- Hg2Sn2STe3 (space group Pmmm): optB88-vdW density of states within about 0.2 eV of the Fermi level 0.380 states/eV per atom
- Cu2AuSn (space group P4/mmm): WC density of states within about 0.2 eV of the Fermi level 0.304 states/eV per atom, mean Fermi velocity 10.43 10⁵ m/s
- CrMn2AuN (space group P4/mmm): LDA (remark: doubtful) density of states within about 0.2 eV of the Fermi level 1.117 states/eV per atom, spin polarisation near the Fermi level -12.52 %, largest spin moment on one atom 2.370 μB
- Au2CuSn4 (space group R-3m): r2SCAN density of states within about 0.2 eV of the Fermi level 0.387 states/eV per atom